Computed values

Q: What does r2SCAN+U give for triclinic CoO₅PZn [P1̄, no. 2]?
A: The me* along [111̄] is 1.3 m_0 and the electron effective mass along an axis tilted 3 degrees from [111] is 6.5 m_0.

Q: What does DFT-r2SCAN give for monoclinic BiO₄V [C2, no. 5]?
A: The electron effective mass along an axis tilted 7 degrees from [101̄] is 0.94 m_0, the electron effective mass along b is 1.8 m_0 and the electron effective mass along an axis tilted 19 degrees from [101] is 2.1 m_0.

Task: estimate the DFT-r2SCAN result for Li4TbY3S8 [R-3m].
Answer: in-plane (ab) electron effective mass 0.46 m_0 and me*[001] 0.57 m_0

Q: What does DFT-r2SCAN give for rhombohedral NaO₁₂Ti₂V₃ [R3̄c, no. 167]?
A: The in-plane (ab) electron effective mass is 2.0 m_0 and the me*[001] is 2.0 m_0.